According to r2SCAN+rVV10, the band of the Si-O stretch of OH bonded to Si (mixed with the motion of the slab's own bonds; the higher in wavenumber of 2 such; one mode per cell) at the reacting site before the step O-H* + SiPh(OMe)3 → O-SiPh(OMe)2* + MeOH on a-SiO$_2$ surface at a coverage of 4.1 OH/nm² (cell area 1.5 nm²) (remark: such values missed their lab check in r2SCAN+rVV10; one small patch, and a learned potential made the glass) has a band position (harmonic approximation) of 964 cm^-1 and a harmonic wavenumber with deuterium substituted for hydrogen of 944 cm^-1.

According to HSE06 on r2SCAN geometries, an O atom (bonded to 1 In, 2 Ga and 1 Zn; 3.21 Å from the defect) at interstitial H (charge -1; as H on metal; nearest metals Ga at 1.7 Å, Zn at 1.7 Å, Zn at 2.8 Å, Ga at 3.1 Å and Zn at 3.2 Å) in am-InGaZnO$_4$ (remark: such values missed their lab check; a learned potential made the glass; usually not the lowest form at this charge) has a ¹⁷O NMR quadrupolar coupling parameter C_Q of -2.47 MHz.